We ran transition-state theory on ωB97M-V//r²SCAN+rVV10 with a CCSD(T) cluster correction on the reaction Ge2H6(g) + H* → GeH3* + GeH4(g) (exchange with a surface group; the molecule's Ge atom gives one of its own H atoms to the leaving group, and takes the surface's) at a surface Si atom on H-covered Si(001)-2×1, strained by −1.5% in its plane (2.29 nm² cell) (remark: not checked against measurements) and found that its log10 of the rate of crossing the barrier in s⁻¹ (from the gas at 1 Torr, per free site, 400 °C) is -8.8, its log10 of the rate of crossing the barrier in s⁻¹ (from the gas at 1 Torr, per free site, 600 °C) is -6.1, its log10 of the rate of crossing the barrier in s⁻¹ (from the gas at 1 Torr, per free site, 800 °C) is -4.3, its log10 of the rate of crossing the barrier in s⁻¹ (from the gas at 1 Torr, per free site, 1000 °C) is -3.1, its log10 of the rate constant of crossing the barrier in s⁻¹ (from the adsorbed state, 400 °C) is -0.7 and its log10 of the rate constant of crossing the barrier in s⁻¹ (from the adsorbed state, 600 °C) is 2.5.
We ran transition-state theory on rev-vdW-DF2//r²SCAN+rVV10 on the etch step (*O)3Si(OCH3) + HF(g) → (*O)2SiF(OCH3) + *OH (HF breaking the Si-O back bond) on α-cristobalite SiO2(101) with 4.9 single silanols per nm² (1.63 nm² cell) (remark: r2SCAN+rVV10 missed its lab check on barriers) and found that its log10 of the rate of crossing the barrier in s⁻¹ (from the gas at 1 Torr, per free site, 250 °C) is -5.9, its log10 of the rate of crossing the barrier in s⁻¹ (from the gas at 1 Torr, per free site, 600 °C) is -2.6, its log10 of the rate constant of crossing the barrier in s⁻¹ (from the adsorbed state, 25 °C) is -12.9, its log10 of the rate constant of crossing the barrier in s⁻¹ (from the adsorbed state, 250 °C) is -1.9 and its log10 of the rate constant of crossing the barrier in s⁻¹ (from the adsorbed state, 600 °C) is 3.9.
We ran transition-state theory on r²SCAN+rVV10 on the reaction Si3H8(g) → SiH(SiH3)2* + H* (dissociative adsorption) at the two atoms of one dimer (bare Ge and bare Ge) on 2×1-reconstructed Si(001), otherwise H-terminated (2.36 nm² cell) (remark: this method missed its lab check on barriers) and found that its log10 of the rate of crossing the barrier in s⁻¹ (from the gas at 1 Torr, per free site, 400 °C) is 1.0, its log10 of the rate of crossing the barrier in s⁻¹ (from the gas at 1 Torr, per free site, 600 °C) is 1.0, its log10 of the rate of crossing the barrier in s⁻¹ (from the gas at 1 Torr, per free site, 800 °C) is 1.0, its log10 of the rate of crossing the barrier in s⁻¹ (from the gas at 1 Torr, per free site, 1000 °C) is 1.1, its log10 of the rate constant of crossing the barrier in s⁻¹ (from the adsorbed state, 400 °C) is 9.0 and its log10 of the rate constant of crossing the barrier in s⁻¹ (from the adsorbed state, 600 °C) is 9.7.